compound & system & method & remark & ¹⁷O quadrupole coupling constant (C_Q) [MHz] \\
\hline
low-density amorphous InGaZnO$_4$ (5.24 g/cm³) & O atom (bonded to 2 Ga and 1 Zn; 3.71 Å from the defect) at interstitial H (charge -1; as a hydroxyl; nearest metals Ga at 2.5 Å, In at 2.8 Å, Zn at 3.1 Å, Ga at 3.2 Å and Zn at 5.4 Å) & LAK on r2SCAN geometries & such values missed their lab check; a learned potential made the glass; it may ionize in a larger cell; metals trap two of the electrons, and in HSE06 such forms are almost never as stable as charge +1; includes a lasting rearrangement of the glass & 4.70 \\